Calculated properties

When adsorbed HCOOH on Ru(10$\bar{1}$5) (cyclopentadienyl precoverage 1.8 nm⁻²) (cell cross-section 1.69 nm^2) is calculated with rev-vdW-DF2 (remark: this method missed its lab check on clean surfaces), the adsorption energy E$_{ads}$ (negative = bound) is -1.18 eV.